Task: estimate the rev-vdW-DF2 result for monoclinic GaCl3 in #14 (under an applied pressure of 8 GPa).
Answer: hole effective mass mh* harmonically averaged over directions 1.286 m0

Q: What does DFT (r2SCAN) give for tetragonal Ga2S3 in #109 (+2% [001] uniaxial strain)?
A: The hole effective mass mh* harmonically averaged over directions is 0.679 m0, the strain energy is 1.421 meV per atom and the applied uniaxial stress (σ > 0 for tension) is 1.078 GPa.

Task: estimate the vdW-DF result for triclinic YGaI2Cl2 in #2.
Answer: hole effective mass mh* harmonically averaged over directions 0.772 m0

Task: estimate the DFT (r2SCAN) result for IrBiS in P213 (-3.6% uniaxial strain along [001]) (remark: doubtful).
Answer: hole effective mass mh* harmonically averaged over directions 0.415 m0

Q: What does HSE06+D3(BJ) give for monoclinic LiH4PCO3 in #14 (+1.2% [010] uniaxial strain) (remark: doubtful: the cell may not be fully relaxed)?
A: The hole effective mass mh* harmonically averaged over directions is 3.688 m0, the strain energy is 0.191 meV per atom and the applied uniaxial stress (σ > 0 for tension) is 0.394 GPa.

Task: estimate the HSE06+D3 result for triclinic C10H10Au2Cl2N2O2 in #2 (remark: doubtful).
Answer: hole effective mass mh* harmonically averaged over directions 6.178 m0

Task: estimate the DFT (r2SCAN) result for hexagonal SrO in #194 ((11-20) in-plane biaxial strain of +1%).
Answer: hole effective mass mh* harmonically averaged over directions 0.848 m0, median optical transition energy 8.898 eV, strain energy 1.856 meV per atom and mean biaxial stress (tension positive) 1.938 GPa

Q: What does SG4 give for trigonal In3Se2S in #156?
A: The hole effective mass mh* harmonically averaged over directions is 0.165 m0.

Task: estimate the hybrid DFT (HSE06) result for orthorhombic K2Cu2STe in #38 (in the unit cell of Rb2Cu2STe) (remark: doubtful).
Answer: hole effective mass mh* harmonically averaged over directions 0.872 m0

Q: What does DFT (r2SCAN) give for monoclinic Ba2Mg2Sb3 in #12?
A: The hole effective mass mh* harmonically averaged over directions is 0.443 m0.

Q: What does DFT (r2SCAN) give for monoclinic C4H5F2NO2 in #14 (under an applied pressure of 4.5 GPa) (remark: doubtful)?
A: The hole effective mass mh* harmonically averaged over directions is 7.160 m0.

Q: What does DFT (r2SCAN) give for Na2MgZrSeS3 in P1?
A: The hole effective mass mh* harmonically averaged over directions is 0.644 m0 and the ΔE relative to the Pm configuration is -4.127 meV per atom.

Q: What does revTPSS give for orthorhombic SrPtH4 in #71 ([001], [100] shear strain component = +2.25%)?
A: The hole effective mass mh* harmonically averaged over directions is 0.477 m0, the strain energy is 0.265 meV per atom and the τ_shear is 0.318 GPa.

Task: estimate the LMBJ result for LaSeCl in Pmmn.
Answer: hole effective mass mh* harmonically averaged over directions 0.816 m0

Q: What does rev-vdW-DF2 give for monoclinic CaAu2GeS2Se2 in #5 ((100) in-plane biaxial strain of -2.4%)?
A: The hole effective mass mh* harmonically averaged over directions is 0.577 m0, the strain energy is 3.797 meV per atom and the mean biaxial stress (tension positive) is -0.990 GPa.

Q: What does HSE06+D3 give for orthorhombic C6H18AlCl3N2 in #62 (-1% [100] uniaxial strain) (remark: doubtful)?
A: The hole effective mass mh* harmonically averaged over directions is 2.998 m0.

Q: What does r2SCAN+D3(BJ) give for ScSbSe3 in P21/m (+0.8% biaxial strain in the (001) plane)?
A: The hole effective mass mh* harmonically averaged over directions is 0.568 m0, the strain energy is 0.983 meV per atom and the mean biaxial stress (tension positive) is 0.745 GPa.

Task: estimate the DFT (r2SCAN) result for a 2D sheet of ordered SnSe0.5Te0.5.
Answer: hole effective mass mh* harmonically averaged over directions 0.226 m0

Task: estimate the r2SCAN+D3(BJ) result for triclinic C3H5N9 in #2 ((001) in-plane biaxial strain of -2%) (remark: doubtful).
Answer: hole effective mass mh* harmonically averaged over directions 5.303 m0

Task: estimate the DFT (LDA) result for orthorhombic GeHfO4 in #38 (remark: doubtful).
Answer: hole effective mass mh* harmonically averaged over directions 3.134 m0

Task: estimate the DFT (r2SCAN) result for LiCN in Pnma (+2.4% shear strain between [001] and [010]) (remark: doubtful).
Answer: hole effective mass mh* harmonically averaged over directions 6.727 m0

Task: estimate the LAK result for Al4CO4 in Cmc21 (+6.75% shear strain between [010] and [100]) (remark: doubtful).
Answer: hole effective mass mh* harmonically averaged over directions 4.922 m0

Q: What does r2SCAN+D3(BJ) give for C5H3BrN2O2 in P1 (at 4 GPa) (remark: doubtful)?
A: The hole effective mass mh* harmonically averaged over directions is 2.006 m0.

Task: estimate the DFT (r2SCAN) result for rhombohedral Mg2Zn3Se3Te2 in #160.
Answer: hole effective mass mh* harmonically averaged over directions 0.392 m0